Simulation summary

At the ωB97M-V/SMD//B3LYP-D4 level, Si–O bond cleavage in Si(OH)F2-OSiH3 (SiO2 cluster model) by HF with H3PO4 in aqueous solution (associative mechanism, 3 additional explicit waters, preformed etchant complex at 1 mol/L) (remark: this method missed its lab check) shows a free energy of activation ΔG_act (25 °C, max. rise from reactants or any prior minimum) of 41.6 kJ mol⁻¹ and a log₁₀(k_TST/s⁻¹) per bond (25 °C, [preassociated etchant] = 1 M) of 5.5. According to PBE0-D3(BJ)/SMD//B3LYP-D4, the aqueous cleavage of the Ge-Si bond of Ge(SiH3)3-SiH3 (a cluster model of SiGe) by acid hydrolysis with H3O⁺ (3 further explicit waters, etchant at 1 mol/L, dissociative path) (remark: this method missed its lab check; ωB97M-V's barriers for Ge and SiGe are far above those from measured etch rates) has a free energy of activation ΔG_act (25 °C, max. rise from reactants or any prior minimum) of 206.4 kJ mol⁻¹ and a log10 of the Eyring rate constant per bond (s⁻¹) at 25 °C and 1 M etchant of -23.4. According to ωB97M-V/C-PCM//B3LYP-D4, the wet-etch scission of the Si-N bond in the silicon-rich nitride cluster Si(SiH3)3-NHSiH3 by HF2⁻ (3 extra explicit H2O, [etchant] = 1 M, associative pathway) (remark: this method missed its lab check; ωB97M-V's Si-N barriers are far below those from measured etch rates) has a free energy of activation ΔG_act (25 °C, max. rise from reactants or any prior minimum) of 53.2 kJ mol⁻¹ and a log10 of the Eyring rate constant per bond (s⁻¹) at 25 °C and 1 M etchant of 3.5. According to LC-ωPBE-D3(BJ)/SMD//B3LYP-D4, the aqueous cleavage of the Ga-O bond of Ga(OH)2(H2O)-OZn(OH)(H2O)2 (a cluster model of an oxide of In, Ga, Zn or Sn, such as IGZO or ITO) by H3PO4 (3 further explicit waters, etchant at 1 mol/L, an alternative to the lowest path found, a path on which the metal first binds the new group) (remark: this method missed its lab check; the metal has fewer neighbors than in many solids, so may react far more easily than its film; the metal may hold too few waters; ωB97M-V's barriers on metals are below measured ones; forms with a further bridge, which can be much lower, were left out) has a free energy of activation ΔG_act (25 °C, max. rise from reactants or any prior minimum) of 52.6 kJ mol⁻¹. At the ωB97M-V/SMD//B3LYP-D4 level, OH⁻-induced splitting of the Sn–N bond in the oxidized tin nitride surface model Sn(OH)3-NHSn(OH)3 under aqueous conditions (hydrolytic pathway, 1 M etchant, 3 added explicit waters) (remark: this method missed its lab check; the metal has fewer neighbors than in many solids, so may react far more easily than its film; the metal may hold too few waters; ωB97M-V's barriers on metals are below measured ones; forms with a further bridge, which can be much lower, were left out) shows a free energy of activation ΔG_act (25 °C, max. rise from reactants or any prior minimum) of 63.1 kJ mol⁻¹ and a log10 of the Eyring rate constant per bond (s⁻¹) at 25 °C and 1 M etchant of 1.7. According to LC-ωPBE-D3(BJ)/SMD//B3LYP-D4, the aqueous cleavage of the Si-Si bond of Si(OH)3-SiH2CH3 (a cluster model of carbon-doped silicon) by HF (3 additional explicit waters, etchant concentration 1 mol/L, associative mechanism, alternative to the lowest-energy path located) (remark: this method missed its lab check) has a free energy of activation ΔG_act (25 °C, max. rise from reactants or any prior minimum) of 135.9 kJ mol⁻¹. At the ωB97M-V/SMD//B3LYP-D4 level, the aqueous cleavage of the Ge-N bond of GeF3-NH2 (a cluster model of the oxidised surface of a nitride of Ge) by HCl (3 further explicit waters, etchant at 1 mol/L, its parts already together, an alternative to the lowest path found, associative path) (remark: this method missed its lab check) shows a free energy of activation ΔG_act (25 °C, max. rise from reactants or any prior minimum) of 85.8 kJ mol⁻¹. At the LC-ωPBE-D3(BJ)/SMD//B3LYP-D4 level, the aqueous cleavage of the Si-O bond of Si(OH)2F-OH by H3PO4 with H3O⁺ (3 further explicit waters, etchant at 1 mol/L, its parts already together, associative path) (remark: this method missed its lab check) shows a free energy of activation ΔG_act (25 °C, max. rise from reactants or any prior minimum) of 49.4 kJ mol⁻¹ and a log₁₀(k_TST/s⁻¹) per bond (25 °C, [preassociated etchant] = 1 M) of 4.1.